Simulation summary

Q: What does r²SCAN give for Ac(HF)(BF4)2F [P2_1/m]?
A: The number of electrons in occupied 6d states per Ac atom is 0.8, the normalized first moment of the occupied Ac 6d projected density of states about the VBM is -2.55 eV, the number of electrons in occupied 5f states per Ac atom is 0.4, the normalized first moment of the occupied Ac 5f projected density of states about the VBM is -1.71 eV, the number of electrons in occupied 2p states per B atom is 0.8 and the normalized first moment of the occupied B 2p projected density of states about the VBM is -4.46 eV.

Task: estimate the r²SCAN result for RbScCr2O8 [C2/m].
Answer: second-order elastic constant C46 0.2 GPa